DFT results

r²SCAN run on Y2AuZn3 in P4mm, tetragonal finished: ΔH_f = -0.38 eV per atom
HSE06 run on Co4CdIn3 in P4/mmm, tetragonal (remark: without LO-TO splitting) finished: ω_max(Γ) = 219 cm⁻¹
LDA run on InScB2N4 in P3m1 finished: lowest optical-branch frequency at the BZ center (negative for an imaginary mode) = -57.19 cm⁻¹
HSE03+SOC run on Nb3S2 in I4/mmm, tetragonal finished: density of electronic states g(E) within roughly 0.2 eV on either side of the Fermi level = 0.404 states/eV per atom
SevenNet-l3i5 (machine-learned potential) run on Au2PdIn in I4/mmm, tetragonal (remark: without LO-TO splitting) finished: ω_max(Γ) = 125 cm⁻¹
HSE06 run on CaPtPd2 in P4/mmm, tetragonal finished: Θ_D (elastic) = 263.3 K
r²SCAN run on SnGe12C3 in Pm, monoclinic finished: mean atomic volume = 19.0 Å³/atom
r²SCAN run on BaSrAl4Ge4 in Cmmm, +1.5% shear strain between [100] and [001] (remark: doubtful: it relaxed to a cell whose proportions differ from the given one's by over 8%) finished: density of electronic states g(E) within roughly 0.2 eV on either side of the Fermi level = 0.152 states/eV per atom, ΔE vs. the undeformed cell = 0.497 meV atom⁻¹, shear stress = 0.540 GPa
HSE06+D3(BJ) run on C38H22 in P21/c, monoclinic, at 0.5 GPa (remark: doubtful) finished: effective mass of electrons = 2.87 mₑ
PET-OMAD-S (machine-learned potential) run on Sr2GeO2Te2 in C2/m, monoclinic, at 6 GPa finished: mean atomic volume = 20.3 Å³/atom
PBEsol run on ordered ZnSe0.25Te0.75 in Cmmm, orthorhombic finished: bulk modulus = 68 GPa
SevenNet-0 (machine-learned potential) run on Hf4CoGa in P4/mcc, tetragonal finished: mean atomic volume = 19.0 Å³/atom
PET-OMat-S+D3(BJ) (machine-learned potential) run on KC2N2I in C2/m, monoclinic, +1% uniaxial strain along [010] finished: mean atomic volume = 24.5 Å³/atom
N12 run on HgIn2PbI3Cl in P1, P1 order with 40% unlike pairs (remark: doubtful: it includes the strain energy of another functional's geometry) finished: ΔH_f = -0.50 eV per atom
HSE06 run on MgAs2O6 in P-31m, trigonal finished: mean atomic volume = 9.9 Å³/atom
r²SCAN run on Sc2TaNbO8 in Pnc2, orthorhombic finished: mean atomic volume = 11.6 Å³/atom
LDA run on Ag5Pd3Al in Imm2 finished: density of electronic states g(E) within roughly 0.2 eV on either side of the Fermi level = 0.297 states/eV per atom
PBEsol+DMFT run on IrNi4 in I4/mmm finished: maximum long-time d-shell magnetic moment in the paramagnetic phase = 0.330 μB, max. instantaneous d moment = 1.054 μB, effective mass enhancement = 1.968
rVV10 run on Ti2MnSe3S3 in Cm, monoclinic finished: ΔH_f = -1.03 eV per atom
SCAN run on Sc2AlNbO7 in C2/m, C2/m order with 100% unlike pairs finished: calculated band gap E_g = 4.16 eV
AM05 run on AgAuCu3In in P-3m1, trigonal, P-3m1 order with 0% unlike pairs (remark: doubtful: it includes the strain energy of another functional's geometry) finished: energy relative to the ordered P3m1 structure = 27.60 meV atom⁻¹
r²SCAN run on Zr3MoRu2Si3 in Amm2, -0.5% uniaxial strain along [001] finished: unit-cell parameter a = 3.508 Å, unit-cell edge length b = 11.89 Å, lattice parameter c = 6.932 Å, volumetric mass density = 7.535 g cm⁻³, mean nearest-neighbor separation = 2.581 Å, shortest Si nearest-neighbour distance = 2.439 Å
HSE06 run on Mn4Pt2CuAg in C222, orthorhombic finished: density of electronic states g(E) within roughly 0.2 eV on either side of the Fermi level = 0.308 states/eV per atom, spin polarization near E_F = -1.58 %, highest spin moment of any atom = 4.477 μB
PBEsol run on Sc6Ru4FeCo in P4/mmm, tetragonal, +3% uniaxial strain along [100], other dimensions held finished: mean nearest-neighbor separation = 2.738 Å, shortest Ru nearest-neighbour distance = 2.718 Å, longest Ru bond length in the first coordination shell = 3.243 Å